Simulation summary

Within r²SCAN ΔSCF, a Ga atom (with a share of the trapped electrons; neighbours O at 1.87, 1.94 and 2.11 Å; nearest metal Zn at 2.39 Å; 1.45 Å from the defect) at an O vacancy (charge 0; the missing O was bonded to 1 Ga and 2 Zn; nearest metals Ga at 1.4 Å, Zn at 1.6 Å, Zn at 2.2 Å, Ga at 3.1 Å and Ga at 3.5 Å) in amorphous Ga-Zn-O with Ga:Zn = 1:1 (remark: not checked against measurements; a learned potential made the glass) is found to have a Ga 2p core-level shift (CLS) from the mean Ga binding energy in the pristine film of -0.31 eV.
Within r²SCAN on HSE06 geometries, Li on Zn's site next to N on O's site in InGaZnO4 (P2/m) (Ga and Zn ordered in rows, charge +1, spin 1/2, on the O site with 2 Ga and 2 Zn at a mean 2.03 Å, about C1 symmetry, nucleus: O with 1 N at 1.35 Å and 1 In at 2.16 Å, 1.35 Å from the atom with the most spin) (remark: this charge is never the stable one) is found to have a ¹⁷O NQCC of -11.3 MHz and a net spin within the atom's Voronoi cell of 0.343 electrons.
Within LC-ωPBE-D3(BJ)/SMD//B3LYP-D4, the aqueous cleavage of the Si-O bond of Si(OH)F2-OSiH3 (a cluster model of SiO2) by acetic acid (3 further explicit waters, etchant at 1 mol/L, associative path) (remark: this method missed its lab check; the change with temperature is unreliable) is found to have a common logarithm of the transition-state theory (TST) rate per bond per second in 1 molar etchant at 80 °C of -0.2.
the 180° domain wall on (21-30) in wurtzite MgSe (an IDB* with a kink every 2½ cells, whose step moves those kinks, at -3% biaxial strain across the polar axis) was studied in r2SCAN (remark: not checked against measurements), where its domain wall formation energy (DWE) equals 111 mJ/m², its E_a for one-step motion of the whole domain wall, per unit area equals 84.3 mJ/m² and its polarisation change across the domain wall equals 111.4 μC/cm2.
Within r²SCAN-D4//PBE0-D3(BJ), the gas-phase reaction GeF3(OH) → GeF2(OH) + F is found to have a bond-breaking enthalpy at 298 K of 509.9 kJ mol⁻¹.
A complex of a substitutional As impurity and a substitutional B impurity in C (Fd-3m) (charge 0, atom: As with 3 C at 1.77 Å and 1 B at 1.78 Å, part of the defect) was studied in PBEsol ΔSCF on r²SCAN geometries (remark: such values missed their lab check), where its As 3d core-level binding energy shift relative to substitutional As on the C site in charge state +1 equals -1.81 eV.
Within r2SCAN, an ordinary near-interface As–As bond in Al2O3/In0.5Ga0.5As(001) (As-terminated substrate) (1.2 Å into the In0.5Ga0.5As from interface 1, the upper As-terminated (001) face of In0.5Ga0.5As against Al2O3, total charge 0, reaction: among the atoms of As-As + HF, a step that breaks As-As, Al-O and F-H and forms As-As, As-H, Al-F and Al-F) (remark: one path at one site in one model; a more direct path may be much lower; an end point may not be fully relaxed; not checked against measurements) is found to have a saddle-point energy relative to the neutral site and HF at infinite separation of 0.07 eV.
Ag in an interstitial position in MgO (magnesium oxide) (Fm-3m) was studied in r²SCAN with HSE06 band edges (remark: a lower state may be missing), where its lowest stable net charge equals -1 e.